Mg$_{3}$IrO$_{6}$ [R-3], +2% equibiaxial strain in (0001) | revTPSS | spectral reflectance at 589 nm: 31.82 % | n(589 nm): 1.405 | optical extinction coefficient at a wavelength of 589 nm: 1.568 | n(193 nm): 1.834 | optical extinction coefficient at a wavelength of 193 nm: 1.351
Sr2HfTiO6 [P4/mmm], at 5 GPa | G0W0+BSE | spectral reflectance at 589 nm: 14.32 % | n(589 nm): 2.217
zinc silicon nitride [R-3m], lattice parameters set to ZnCN$_{2}$ values | PBEsol | spectral reflectance at 589 nm: 52.44 % | n(589 nm): 2.975 | optical extinction coefficient at a wavelength of 589 nm: 3.036 | n(193 nm): 1.953 | optical extinction coefficient at a wavelength of 193 nm: 1.219; vs observed: ZnSiN2 (Pna21): refractive index = 2.179 (film, at 676.4 nm, in the basal plane, TE min guided mode, assumed to be n_x)
Pd4Cu5 [C2/m] | PBEsol | spectral reflectance at 589 nm: 64.32 % | n(589 nm): 2.057 | optical extinction coefficient at a wavelength of 589 nm: 3.704 | n(193 nm): 0.962 | optical extinction coefficient at a wavelength of 193 nm: 1.603
CoPdSi [P4/nmm] | r2SCAN | spectral reflectance at 589 nm: 46.91 % | n(589 nm): 3.818 | optical extinction coefficient at a wavelength of 589 nm: 2.356 | n(193 nm): 1.617 | optical extinction coefficient at a wavelength of 193 nm: 1.903
WMn2Ge [P4/mmm], +2.25% biaxial strain in the (001) plane | r2SCAN-L | spectral reflectance at 589 nm: 62.08 % | n(589 nm): 3.584 | optical extinction coefficient at a wavelength of 589 nm: 4.098 | n(193 nm): 1.478 | optical extinction coefficient at a wavelength of 193 nm: 2.754
Rh$_{8}$CuNi [P4/mmm], under 16 GPa | MS-PBEl | spectral reflectance at 589 nm: 81.18 % | n(589 nm): 2.213 | optical extinction coefficient at a wavelength of 589 nm: 6.059 | n(193 nm): 0.889 | optical extinction coefficient at a wavelength of 193 nm: 2.019
CuAg [Pmma], lattice parameters set to AgAu values | PBEsol | spectral reflectance at 589 nm: 68.05 % | n(589 nm): 1.154 | optical extinction coefficient at a wavelength of 589 nm: 3.131 | n(193 nm): 1.002 | optical extinction coefficient at a wavelength of 193 nm: 1.224